- PbHfS3Te (space group P3m1), on the lattice of HfSnS3Te: r2SCAN+rVV10 (remark: without LO-TO splitting) highest Γ-point phonon frequency 318 cm-1